1. wurtzite ZnO (P63mc), neutral Zn vacancy, 36-atom cell: optB88-vdW (remark: doubtful: the moment doesn't fit the electron count, so bands are partly filled on this k-mesh) total spin magnetic moment of the cell 1.666 μ_B, highest spin moment of any atom 0.195 μ_B
2. Li₂TaNbO₆ (R3, No. 146), neutral Ta_Li (site 1 of 2), 40 atoms per supercell: PBEsol (remark: doubtful) total spin magnetic moment of the cell 0.273 μ_B, highest spin moment of any atom 0.043 μ_B
3. ZnMnS₂ (P3m1, No. 156), Cu_Mn (site 2 of 2), 12.5% Cu-doped: PBE total spin magnetic moment of the cell 34 μ_B, highest spin moment of any atom 4.088 μ_B
4. NaSbTe₂ (R3̄m, No. 166), neutral Cuᵢ, 28 atoms per supercell: PBEsol (remark: doubtful) total spin magnetic moment of the cell 0.003 μ_B, highest spin moment of any atom 0.000 μ_B